DFT results

Crystal & Symmetry & Theory & 300 K mean free path of conduction electrons [nm] \\
\hline
cherepanovite (RhAs) & - & phonons alone in PBEsol, at 300 K & 4.4 \\
HfTa3C4 & Pm-3m & phonons alone in PBEsol, at 300 K & 5.7 \\